r²SCAN predicts that a neutral Cr-site vacancy (V_{Cr}) in chrysoberyl-type beryllium chromite has a change in net magnetic moment per vacancy of 1.18 μB.
r²SCAN predicts that a neutral S-site vacancy (V_{S}) in rhombohedral Al1 As1 S3 Zn3 (space group R3m) has a change in net magnetic moment per vacancy of 0.00 μB.
r²SCAN gives a neutral Ga vacancy in Pt7Ga (space group Fm-3m) a change in net magnetic moment per vacancy of 0.00 μB.
r²SCAN gives a neutral Al-site vacancy (V_{Al}) in rhombohedral Al1 Ge1 Te1 (space group R-3m) a change in net magnetic moment per vacancy of 0.00 μB.
r²SCAN predicts that a neutral Mn-site vacancy (V_{Mn}) in hexagonal Ir3 Mn1 (space group P6_3/mmc) has a change in net magnetic moment per vacancy of 3.14 μB.
r²SCAN+rVV10 gives a neutral In-site vacancy (V_{In}) in tetragonal In2 Se2 Te1 (space group I4_1md) a change in net magnetic moment per vacancy of 1 μB.
r²SCAN predicts that a neutral O-site vacancy (V_{O}) in orthorhombic Bi2 O5 Sr2 (space group Pnma) has a change in net magnetic moment per vacancy of 0.00 μB.
r²SCAN+rVV10 gives a neutral Se-site vacancy (V_{Se}) in orthorhombic Cd1 Cs1 Dy1 Se3 (space group Cmcm) (remark: 4f moments left out) a change in net magnetic moment per vacancy of 0.00 μB.
r²SCAN gives a neutral O-site vacancy (V_{O}) in cubic sodium wolframate a change in net magnetic moment per vacancy of 0.00 μB.
r²SCAN+U predicts that a neutral O vacancy in Pb2HfTiO6 (space group I4mm) has a change in net magnetic moment per vacancy of 0.00 μB.
r²SCAN+rVV10 gives a neutral Bi-site vacancy (V_{Bi}) in orthorhombic As4 Ba3 Bi1 (space group Immm) a change in net magnetic moment per vacancy of 0.00 μB.
r²SCAN predicts that a neutral La vacancy in rhombohedral LaGaO3 (space group R-3c) has a change in net magnetic moment per vacancy of 1 μB.
r²SCAN gives a neutral Cr vacancy in YCrO4F (space group C2/m) a change in net magnetic moment per vacancy of 0.00 μB.
r²SCAN predicts that a neutral Cu vacancy in CuGePS (space group Pmn21) has a change in net magnetic moment per vacancy of 0.00 μB.
r²SCAN gives a neutral O-site vacancy (V_{O}) in orthorhombic As1 Bi1 Ca2 O6 (space group Cmc2_1) a change in net magnetic moment per vacancy of 0.00 μB.
r²SCAN predicts that a neutral O-site vacancy (V_{O}) in monoclinic Hf1 Mo1 O4 (space group C2/m) has a change in net magnetic moment per vacancy of 0.00 μB.
r²SCAN gives a neutral W-site vacancy (V_{W}) in orthorhombic Ru3 Sc2 W1 (space group Cmmm) a change in net magnetic moment per vacancy of 0.00 μB.
r²SCAN gives a neutral Mg vacancy in half-Heusler LiMgBi (space group F-43m) a change in net magnetic moment per vacancy of 0.00 μB.
r²SCAN+rVV10 predicts that a neutral La-site vacancy (V_{La}) in hexagonal Ag1 La3 Se7 Si1 (space group P6_3) has a change in net magnetic moment per vacancy of 0.00 μB.
r²SCAN+rVV10 predicts that a neutral Mg-site vacancy (V_{Mg}) in tetragonal Ag1 Ga1 Mg2 Te4 (space group I-42m) has a change in net magnetic moment per vacancy of 0.00 μB.
r²SCAN predicts that a neutral Y-site vacancy (V_{Y}) in B2 YIr (space group Pm-3m) has a change in net magnetic moment per vacancy of 0.00 μB.
r²SCAN+rVV10 gives a neutral Cd-site vacancy (V_{Cd}) in tetragonal Cd1 Hg2 Mg2 Se5 (space group I-4m2) a change in net magnetic moment per vacancy of 1.17 μB.
r²SCAN+rVV10 predicts that a neutral Te-site vacancy (V_{Te}) in orthorhombic Ba2 Mg1 Te3 (space group Pnma) has a change in net magnetic moment per vacancy of 0.00 μB.
r²SCAN+rVV10 predicts that a neutral Se-site vacancy (V_{Se}) in orthorhombic In2 S1 Se1 (space group Pmn2_1) has a change in net magnetic moment per vacancy of 0.00 μB.
r²SCAN predicts that a neutral C-site vacancy (V_{C}) in monoclinic C4 Hf1 Nb5 (space group C2/m) has a change in net magnetic moment per vacancy of 0.00 μB.
r²SCAN+rVV10 predicts that a neutral Te-site vacancy (V_{Te}) in monoclinic Ag2 Ga2 S1 Te3 (space group C2) has a change in net magnetic moment per vacancy of 0.00 μB.
r²SCAN gives a neutral Zn vacancy in Li5RhZn2 (space group R-3m) a change in net magnetic moment per vacancy of 0.00 μB.
r²SCANh gives a neutral O-site vacancy (V_{O}) in triclinic Na4 O5 Te1 (space group P-1) a change in net magnetic moment per vacancy of 0.00 μB.
r²SCAN+rVV10 gives a neutral Bi-site vacancy (V_{Bi}) in rhombohedral Bi4 S5 Se1 (space group R-3m) a change in net magnetic moment per vacancy of 0.99 μB.
LDA predicts that a neutral N-site vacancy (V_{N}) in Ti2ZnN MAX phase has a change in net magnetic moment per vacancy of 0.00 μB.
r²SCAN+rVV10 gives a neutral Sn vacancy in K2Sn2S3 (space group I213) a change in net magnetic moment per vacancy of 0.00 μB.
r²SCAN+rVV10 gives a neutral Te-site vacancy (V_{Te}) in tetragonal Be4 Cd1 Te5 (space group I-4) a change in net magnetic moment per vacancy of 0.00 μB.